Computed values

DFT (PBEsol) predicts that Zn2Ga3Al3 (Immm) has a lowest ω_opt(Γ) (< 0 if imaginary) of 42.53 1/cm.

PET-MAD-S 1.6 (machine-learned potential) gives tetragonal Al₂Nb₃ (P4/mbm) a lowest ω_opt(Γ) (< 0 if imaginary) of 105.5 1/cm.

SevenNet-0 (machine-learned potential) predicts that La2NiS (Cmcm) has a lowest ω_opt(Γ) (< 0 if imaginary) of 12.76 1/cm.

MACE-MPA-0 (machine-learned potential) gives trigonal Ga₂Pd₂LaBa (P3̄m1) a lowest ω_opt(Γ) (< 0 if imaginary) of 61.59 1/cm.

DFT (PBEsol) gives tetragonal Ni₄S (P4̄2₁c) a lowest ω_opt(Γ) (< 0 if imaginary) of 112.0 1/cm.

DFT (PBEsol) gives monoclinic Al₃In₂As₅ (Cm) a lowest ω_opt(Γ) (< 0 if imaginary) of 48.85 1/cm.

DFT (PBEsol) gives trigonal BiHgAs (P3m1) a lowest ω_opt(Γ) (< 0 if imaginary) of 65.74 1/cm.

PET-OMat-S (machine-learned potential) gives monoclinic HgCu₂SiS₃Se (Cm) a lowest ω_opt(Γ) (< 0 if imaginary) of 37.82 1/cm.